crystal & space group & case & theory & remark & result \\
\hline
PtSi (platinum silicide) & Pnma, no. 62 & MnP prototype, b < a < c setting, [100] tensile loading, other stresses relaxed to zero & RPBE & the same calculation in r2SCAN missed its lab check; in r2SCAN the structure is unstable, or nearly so, even before it's strained; earlier instabilities weren't tested & tensile σ$_{ideal}$ (first true-stress peak) 8.52 GPa \\
TeO$_2$ in non-crystalline form & - & reaction Te-O + HF → Te-F + H-O of one molecule with one Te-O bond, local geometry of one site selected for a low transition state: Te–O 2.22 Å, Te–O–Te 132°, 4 O nearest neighbours at the attacked Te, 2 Te at the leaving O & r²SCAN+rVV10 & this method missed its lab check on reaction energies; a learned potential made the glass; other bonds change too; the molecule splits at another bond first & reaction free energy (25 °C, 1 bar of each gas) 0.07 eV; reaction free energy (400 °C, 1 bar of each gas) 0.63 eV; reaction free energy (900 °C, 1 bar of each gas) 1.36 eV \\